Simulation summary

[GW (G0W0 from PBE)] MgSiO₃ in R32: calculated bandgap = 7.5 eV [experiment: MgSiO3 (enstatite, Pbca): band gap 8.8 eV (300 K, normal-incidence specular reflectance)]
[PBEsol] antifluorite Mg₂Ge: mean atomic volume = 21 Å³/atom